Simulation summary

[PBE] Bi₂Se₂Te, neutral Se on the Te site (Se(Te)) in a sheet, 35-atom cell: VBM depth below vacuum = 5.9 eV
[HSE06@PBE] gallium(III) nitride, (10-10) surface slab, about 11 Å thick, with In for the outermost Ga: VBM depth below vacuum = 5.6 eV
[PBE+D3(BJ)] HgZnBiBr(11-20) slab in P3m1, 9.4 Å film: VBM depth below vacuum = 4.6 eV
[PBE] Ta2Mo2O11 in R-3m, sheet, 1 layer: VBM depth below vacuum = 8.7 eV
[HSE06] HfSn₃S₈, freestanding sheet: VBM depth below vacuum = 7.3 eV
[PBE] hafnium zirconate(001) slab in P2₁/c, 5.4 Å film: VBM depth below vacuum = 6.7 eV
[HSE06@PBE] Bi₃SbSe₆, neutral Se vacancy (V(Se)) (site 2 of 6) in a sheet, 20-atom cell (remark: doubtful): VBM depth below vacuum = 5.1 eV
[PBEsol] NaLaCd₄P₄(100) slab in P2/m, 21.0 Å film: VBM depth below vacuum = 4.3 eV
[PBE] GaAlN₂(11-20) slab in P3m1, 4.8 Å film: VBM depth below vacuum = 5.4 eV
[PBE] Bi3SbTe6, neutral Sb-on-Bi antisite (site 3 of 3) in a sheet, 20-atom cell: VBM depth below vacuum = 5.2 eV
[PBE] Sb₄Se₃Te₃ in C2/m, freestanding sheet, 1 layer: VBM depth below vacuum = 4.9 eV
[PBE+D3(BJ)] hexagonal gallium(II) telluride in P6₃/mmc, freestanding sheet, 4 layers: VBM depth below vacuum = 4.6 eV; vs observed: GaTe (C2/m): ionisation energy = 4.95 eV